Simulation summary

Crystal	Space group	Functional	Optical dielectric constant (real part, 633 nm)	Dielectric loss factor ε″ at 633 nm wavelength
Nb<sub>5</sub>Mo<sub>4</sub>Au	P4/mmm, tetragonal	r2SCAN	-8.5	28
ZrReSi	P-62m, hexagonal	r2SCAN	25	21
EuLuPd2	P4/mmm	r2SCAN	-7.1	14
CaAu<sub>2</sub>	P6/mmm, hexagonal	r2SCAN	-6.7	11
Ba<sub>2</sub>Ag<sub>3</sub>InGe<sub>4</sub>	P-4m2, tetragonal	r2SCAN	4.1	14
Mn<sub>5</sub>NiRh<sub>4</sub>	P4/mmm, tetragonal	r2SCAN	-6.4	19
LuCoC<sub>2</sub>	Amm2, orthorhombic	r2SCAN	7.7	15
Ti3TaRh4	Pmma	r2SCAN	-1.1	22
Ca<sub>2</sub>AgGe	P4/mmm, tetragonal	r2SCAN	-6.8	12
Cu2SbSe4	P-42m	r2SCAN	4.5	5.7
Au<sub>7</sub>Zn<sub>2</sub>Al<sub>2</sub>	Imm2, orthorhombic	r2SCAN	-17	17
Ti<sub>8</sub>Zn	I4/mmm, tetragonal	r2SCAN	-2.4	22
La6FeIn2	I4/mmm	r2SCAN	0.62	20
Mg2In	Pnma	r2SCAN	-35	18
LaPtSi<sub>2</sub>	Cmcm, orthorhombic	r2SCAN	2.3	16
GdAl<sub>3</sub>C<sub>3</sub>	P6<sub>3</sub>/mmc, hexagonal	r2SCAN	11	5.7